Formula; Space group; Case; Method; Result
TiReS3Se; R3m; -; BEEF-vdW; "electronic density of states near the Fermi level (within about 0.2 eV) 0.638 states/eV per atom; near-EF spin polarization 35.42 %; largest local spin magnetic moment μ_spin 0.215 μB"
GaV3C; Cmcm, No. 63; under 6 GPa pressure; TM; calculated energy band gap 0.00 eV